formula & symmetry & case & method & remark & surface energy [J/m2] \\
\hline
orthorhombic AsCd & Pbca & (010) surface plane, 7.8 Å thick film & PET-OMat-S (machine-learned potential) & - & 0.43 \\
2H-aluminum monophosphide & - & (11-20) surface plane, 11.7 Å thick film & GGA-PBE & - & 0.82 \\
monoclinic AsGa6P3Sb2 & C2 & (100) surface plane, 6.1 Å thick film & r²SCAN & - & 0.67 \\
ZrTi3 & P63/mmc & (0001) surface, 7.0 Å film & GGA-PBEsol & - & 2.03 \\
orthorhombic caesium lead bromide & - & (010) surface plane, 9.1 Å thick film & PBEsol+D3(BJ) & doubtful: it includes the strain energy of another functional's geometry & 0.32 \\
tetragonal PdPtSi & I-4m2 & (100) surface plane, 8.1 Å thick film & MACE-MPA-0 (machine-learned potential) & doubtful & 1.29 \\
trigonal ordered InP0.5As0.5 & P3m1 & (11-20) surface plane, 4.3 Å thick film & PET-OMat-S (machine-learned potential) & - & 0.39 \\
rhombohedral ordered Hf0.75Ti0.25C & R-3m & (11-20) surface plane, 8.0 Å thick film & DFT-LDA & - & 4.00 \\
wurtzite indium monoantimonide & - & (10-10) surface plane, 15.9 Å thick film & GGA-PBEsol & - & 0.39 \\
In3GaP4 & Cm & (010) surface, 8.2 Å film & GGA-PBEsol & - & 0.69 \\
rhombohedral ordered InP0.4As0.6 & R3m & (11-20) surface plane, 4.3 Å thick film & PET-MAD-S 1.6 (machine-learned potential) & - & 0.52 \\
orthorhombic ordered Ga0.5Al0.5As & Pmn2_1 & (100) surface plane, 10.1 Å thick film & DFT-LDA & doubtful: it includes the strain energy of another functional's geometry & 0.85 \\
tetragonal FH3Na4 & P4/mmm & (110) surface plane, 11.8 Å thick film & PET-OMat-S (machine-learned potential) & - & 0.20 \\
Sr3GaN3 & P63/m & (0001) surface, 8.1 Å film & PET-OMat-S (machine-learned potential) & - & 0.47 \\
tetragonal Au2LaSi2 & I4/mmm & (100) surface plane, 4.4 Å thick film & PW91 & doubtful: it includes the strain energy of another functional's geometry & 1.01 \\
orthorhombic N3Nb2V & Pmn2_1 & (100) surface plane, 7.3 Å thick film & GGA-PBEsol & doubtful: it includes the strain energy of another functional's geometry & 3.29 \\
ZnO & F-43m & (110) surface, 11.3 Å film & GGA-PBEsol & - & 1.05 \\
NbCo3 & P63/mmc & (0001) surface, 4.1 Å film & GGA-PBE & - & 2.53 \\
orthorhombic ordered In0.6Ga0.4P0.8As0.2 & Imm2 & (010) surface plane, 8.1 Å thick film & PET-OMAD-S+D3(BJ) (machine-learned potential) & - & 0.97 \\
tetragonal CoMnV2 & P4/mmm & (110) surface plane, 6.1 Å thick film & MACE-MPA-0 (machine-learned potential) & - & 2.26 \\
trigonal AlGaInP3 & P3m1 & (11-20) surface plane, 4.0 Å thick film & GGA-PBEsol & - & 0.66 \\
cubic IrSn2 & Fm-3m & (111) surface plane, 11.0 Å thick film & GGA-PBEsol & - & 0.88 \\
cubic caesium chloride (CsCl) & Pm-3m & (110) surface plane, 11.2 Å thick film & PET-OMat-S (machine-learned potential) & - & 0.14 \\
wurtzite ZnS & P63mc & (10-10) surface, 13.3 Å film & PBEsol+D3(BJ) & doubtful: it includes the strain energy of another functional's geometry & 0.71 \\